Compound & Symmetry & Functional & Bulk modulus B [GPa] \\
\hline
Sr-Ca-Li compound SrCa$_{3}$Li$_{2}$ & #99 & PBEsol & 16 \\